Calculated properties

formula & case & functional & remark & result \\
\hline
(101) surface of α-cristobalite SiO2 with a single-silanol density of 4.9 nm⁻² & etch step (*O)3Si(SH) + HF(g) + H2O(g) → (*O)3SiF + H2O(g) + H2S(g) (HF replacing SH, with H2O as the proton's relay), 1.63 nm² surface cell & transition-state theory on rev-vdW-DF2//r2SCAN+rVV10 & r2SCAN+rVV10 missed its lab check on barriers & log10(k/s⁻¹) for barrier crossing from the adsorbed state at 25 °C -6.5; log10(k/s⁻¹) for barrier crossing from the adsorbed state at 250 °C 1.0; log10(k/s⁻¹) for barrier crossing from the adsorbed state at 600 °C 5.0 \\
low-density a-InGaZnO4 (ρ = 5.24 g/cm³) & 96 O atoms, no defects, quench #1 & r²SCAN & not checked against measurements; a learned potential made the glass & average initial-state O 1s binding energy shift of the 7 atoms bonded to 2 Ga and 1 Zn, relative to the average over all O atoms -0.04 eV; average initial-state O 1s binding energy shift of the 4 atoms bonded to 1 Ga and 2 Zn, relative to the average over all O atoms -0.16 eV; average initial-state O 1s binding energy shift of the 12 atoms bonded to 2 In and 1 Ga, relative to the average over all O atoms -0.13 eV; mean initial-state O 1s BE shift from the all-site mean for the 4 sites with 2 In, 1 Ga and 1 Zn nearest neighbours 0.43 eV; average initial-state O 1s binding energy shift of the 7 atoms bonded to 2 In and 1 Zn, relative to the average over all O atoms -0.22 eV; average initial-state O 1s binding energy shift of the 3 atoms bonded to 2 In and 2 Zn, relative to the average over all O atoms -0.16 eV \\
a free-standing (0001) film of 2 cation layers cut from wurtzite (P63mc) ZnO & 2×2 cell, with 1 × (O²⁻ added on the positive face and O²⁻ taken off on the negative face) per 36 Å² cell, faces named by its polarization as cut & r2SCAN+rVV10 & not checked against measurements; the film left that phase as it relaxed, and what it became depends on the search; the phase may yet survive in DFT & surface excess energy per unit area relative to the parent crystal, averaged over both sides 0.949 J m-2; excess energy over wurtzite bulk (P63mc) 535.1 meV per cation; vacuum level of the positively polarized surface relative to the negatively polarized surface 0.00 eV \\
hydrogen-passivated Si(100)-2×1 surface with one hydrogen atom on each dimer atom & etch step (*Si)2SiBr2 + HBr(g) → (*Si)SiBr3 + *SiH (HBr breaking the Si-Si back bond; once the site has reacted with 1 HBr), 1.18 nm² surface cell & HSE06-D3(BJ)//r2SCAN+rVV10 & not checked against measurements & adsorption energy of the pre-reaction complex (negative if exothermic) -0.24 eV; ΔE (separated reactants → product) -0.50 eV \\
wurtzite AlN with In on 8.33% of the cation sites & (0001) film at -3% biaxial strain, one quasi-random Al44In4N48 cell & r²SCAN & the same calculation in r2SCAN+rVV10 missed its lab check & ordinary component of the high-frequency dielectric tensor, E ⊥ c 4.29; optical dielectric constant along the c-axis 4.58 \\
L12 LaSn3 & DFT-r2SCAN optimised crystal structure & LAK & - & ballistic-limit conductance per cross-sectional area, current crossing the (001) plane 0.809 ×10¹⁵ S/m²; ballistic-limit conductance per cross-sectional area, current crossing the (110) plane 0.786 ×10¹⁵ S/m²; ballistic-limit conductance per cross-sectional area, current crossing the (111) plane 0.781 ×10¹⁵ S/m² \\
hydroxylated monoclinic ZrO2 (-111) surface with a bridging OH density of 4.5 nm⁻² & reaction O-H* + Hf(NMe2)4 → O-Hf(NMe2)3* + HNMe2 (Hf(NMe2)4 = tetrakis(dimethylamido)hafnium), 1.33 nm² supercell & r2SCAN+rVV10 & this method missed its lab check on barriers; includes a rearrangement of the surface & ETS − EIS, with the adsorbed state as initial state (IS) 0.52 eV \\
amorphous In-Ga-Zn-O (In:Ga:Zn = 2:1:1) & O atom (bonded to 2 In and 1 Zn; to 3 In and 1 Zn without the defect; 2.42 Å from the defect) at an O vacancy (charge 0; the missing O was bonded to 4 In; nearest metals In at 1.9 Å, In at 2.2 Å, In at 2.6 Å, In at 2.7 Å and Zn at 3.2 Å) & r²SCAN & not checked against measurements; a learned potential made the glass; with the core hole its sign may differ & initial-state ΔBE(O 1s) vs. the O mean in the defect-free film -0.35 eV; initial-state O 1s core-level binding energy shift relative to the same atom in the defect-free structure -0.10 eV \\
Cu2O(100) with 5.6 bridging OH per nm² (a model of copper's native oxide) & reaction Ru(EtCp)2 → C14H17Ru* + H* (by C-H scission, and then H2O leaves to the gas; Ru(EtCp)2 = bis(ethylcyclopentadienyl)ruthenium) at a full inhibitor layer of acetylacetone (enol) (bound by Hacac + OH* → C5H7O2* + H2O; 2.8 per nm²), 1.43 nm² cell, gas at 10 Pa & transition-state theory on optB88-vdW//r2SCAN+rVV10 & not checked against measurements; the product can fall back, so it assumes a further step that takes 1 s; with estimated vibrations & log10 of the site-normalised net rate (s⁻¹) at 150 °C, parallel reactions not considered -31.2; log10 of the site-normalised net rate (s⁻¹) at 250 °C, parallel reactions not considered -25.4; log10 of the site-normalised net rate (s⁻¹) at 350 °C, parallel reactions not considered -20.9 \\
amorphous Si46N32C26H28 (SiCN:H, [H] = 21 at.%) & reaction Si-N + HF → Si-F + H-N of one molecule with one Si-N bond, for one 1.81 Å bond between the attacked Si (bound to 2 N, 2 C) and the leaving N (bound to 3 Si, at 95° and 130° to the bond), selected for a low-energy transition state & transition-state theory on r2SCAN+rVV10 & not checked against measurements; the glass is a bond-switching model; this glass's gap and easiest reactions may be those of defects; the highest of 2 saddles; no tunnelling or back reaction & log10 of the first-order rate constant in s⁻¹ at 400 °C for a molecule adjacent to the bond 11.2; common logarithm of the rate per bond in s⁻¹ at sorption equilibrium with 1 bar of gas at 400 °C 6.1; log10 of the first-order rate constant in s⁻¹ at 900 °C for a molecule adjacent to the bond 11.8; common logarithm of the rate per bond in s⁻¹ at sorption equilibrium with 1 bar of gas at 900 °C 5.7 \\
Nb & Sn on a lattice site & PBEsol & this method missed its lab check & Ω_rel 2.8 Å^3 \\
surface dissociation step SiH2Cl2* + * → SiHCl2* + H* on Ni/Si-terminated NiSi(111) & - & r2SCAN+rVV10//rev-vdW-DF2 & not checked against measurements & reaction energy for separately adsorbed reactants and products -1.47 eV \\
rutile TiO2 with 1 Ti replaced by Ba and 2 interstitial hydrogen in a supercell of 16 formula units & minimum-energy configuration among those tried, relaxed to σ = 0, SG P1, ideal rutile axes a ≤ b, one domain, 0 K, constant strain & PBEsol & the same calculation in r2SCAN+rVV10 missed its lab check; the rutile cell is partly reconstructed; the rutile cell can't hold a distortion that may lower it; the cell is polar, so this may be a frozen ferroelectric's response; undoped rutile TiO2 comes out much too soft & minimum eigenvalue of the total (electronic + ionic) dielectric tensor 47.5; second-largest eigenvalue of the total (electronic + ionic) dielectric tensor 105; maximum static dielectric eigenvalue ε_max 147 \\
Cu adatom on a free-standing 1T-TiS2 monolayer with a nearest-neighbour S divacancy across the layer, one vacancy in the top and one in the bottom face & - & HSE06+rVV10 on r2SCAN+rVV10 geometries & the same calculation in r2SCAN+rVV10 missed its lab check; includes a lasting relaxation of the sheet; the empty opening is metastable & depth of the deepest binding site below the free-atom energy (positive if bound) 3.17 eV; saddle-point energy for permeation relative to the free atom -2.32 eV; lowest-energy-site energy with respect to an adatom on the pristine monolayer -0.33 eV; energy at the top of the pass-through path measured from the adatom state on the pristine monolayer 0.52 eV \\
Si2Br6 → SiBr3SiBr2 + Br (gas phase) & parent molecule: hexabromodisilane & B2GP-PLYP-D3(BJ)//ωB97X-D3(BJ) & not checked against measurements & bond dissociation energy at 0 K 3.74 eV \\
clean Cu(111) surface & reaction RuO4 → RuO3* + O* at a full inhibitor layer of hexafluoroacetylacetone (enol) (bound by Hhfac → C5HO2F6* + ½ H2; 2.7 per nm²), less one molecule per cell,, 1.48 nm² supercell & r2SCAN+rVV10 & not checked against measurements; the inhibitors move aside, over an unknown barrier & ΔEr for forming the adsorbed products from the non-interacting reactants -3.27 eV \\